Calculated properties

hexagonal Pu3GeC (No. 194) by r²SCAN => reflectance (λ = 450 nm) 44 %, reflectance (λ = 550 nm) 48 %, reflectance (λ = 633 nm) 48 %, reflectance (λ = 650 nm) 49 %
monoclinic Sc6ZnP2S3 (No. 12) by r²SCAN => bulk modulus K 95 GPa
monoclinic lithium scandium chromium oxide (Li4ScCrO6) (No. 5) by r²SCAN+U => ΔE_hull 90 meV per atom, mass density 3.44 g/cm^3
tetragonal potassium silicide (KSi) (No. 142) by r²SCAN + spin-orbit coupling => VB spin splitting 0.00 meV, k-linear spin-splitting coefficient of the valence band 0.00 eV Å, SOC-induced conduction-band spin splitting 0.00 meV, spin-splitting parameter α of the conduction band 0.00 eV Å
tetragonal Er-Ni-In compound Er2Ni2In (No. 127) by r²SCAN => plasma frequency ωp 3.93 eV, rms electron group velocity at EF 4.53 ×10⁵ m/s, resistivity–mean free path product (ρλ) 15.8 ×10⁻¹⁶ Ω m², minimum plasma energy ħω_p 3.59 eV, largest principal value of ωp 4.53 eV, resistivity–mean free path product along the best axis 12.7 ×10⁻¹⁶ Ω m²
CaCoIrGe2 (I-4m2) by r²SCAN => mean Bader atomic volume of calcium 13.1 Å3, mean Bader atomic volume of cobalt 13.8 Å3, mean Bader atomic volume of iridium 22.3 Å3, mean Bader atomic volume of germanium 18.0 Å3
monoclinic SrLaMnNbO6 (No. 7) by r²SCAN+U => shear modulus μ 64.7 GPa, tensile modulus 169 GPa, Poisson's ratio 0.31, mass density 5.90 g/cm^3, hydrostatic bulk modulus 146 GPa, A^U 0.15
orthorhombic La-Au-Sn compound La6Au5Sn (No. 65), 119Sn Mössbauer spectrum by r²SCAN => Sn isomer shift relative to CaSnO3 or SnO2 2.04 mm/s, Sn Mössbauer ΔEQ 0.33 mm/s, Vzz(Sn) -3.90 ×10²¹ V/m², EFG asymmetry parameter η at the Sn site 0.37
monoclinic Sr4TeSe3 (No. 13) by r²SCAN+rVV10 => VB1–VB2 splitting 0.01 eV
TiNiAl (Amm2) by r²SCAN => average partial charge on titanium by Bader partitioning 1.18 e, average partial charge on nickel by Bader partitioning -1.95 e, average partial charge on aluminum by Bader partitioning 0.77 e
monoclinic Mg(ClO4)2 (No. 14) by r²SCAN + spin-orbit coupling => VB spin splitting 0.00 meV, k-linear spin-splitting coefficient of the valence band 0.00 eV Å, SOC-induced conduction-band spin splitting 0.00 meV, spin-splitting parameter α of the conduction band 0.00 eV Å
monoclinic sodium cerium vanadium fluoride (Na2CeVF8) (No. 10) by r²SCAN+U => me*[100] 2.2 m_e
tetragonal Zr-Ru-Rh compound Zr2RuRh (No. 123) by r²SCAN => PDOS(EF) of zirconium 4d orbitals per eV per atom of Zr 0.66, PDOS(EF) of ruthenium 4d orbitals per eV per atom of Ru 0.53, PDOS(EF) of rhodium 4d orbitals per eV per atom of Rh 0.89
Y6RuIr5 (Immm) by r²SCAN => bulk modulus K 137 GPa
monoclinic strontium copper fluoride (SrCu2F6) (No. 12) by r²SCAN => ratio of bulk modulus to shear modulus 3.04, longitudinal elastic wave velocity (vl) 4.54 km s⁻¹, transverse sound velocity 2.17 km s⁻¹, average sound velocity 2.44 km s⁻¹, Debye temp. 299 K, glass limit of κ_lat 0.84 W m-1 K-1
tetragonal Mo-Ru-Ga compound Mo2Ru3Ga (No. 123) by r²SCAN => interband ε2 at 0.5 eV 42, interband ε2 at 0.75 eV 31, interband ε2 at 1 eV 35, interband ε2 at 1.25 eV 34, interband ε2 at 1.5 eV 35, interband ε2 at 2 eV 39